[HSE] gallium phosphide (GaP), N_P-V_Ga pair, in its lowest form at each charge (remark: it may have changed its form; not checked against measurements): (-2/-3) transition level above the valence band maximum under -2% biaxial (001) in-plane strain, for the lowest-energy orientation = 1.064 eV
[HSE] silicon (Si), Au_Si-B_Si pair, in its lowest form at each charge (remark: the spin is unsure; a charge isn't stable at this strain): (+1/0) transition level above the valence band maximum under -2% biaxial (001) in-plane strain, for the lowest-energy orientation = -0.095 eV, (+1/0) transition level above the valence band maximum under +2% biaxial (001) in-plane strain, for the lowest-energy orientation = -0.006 eV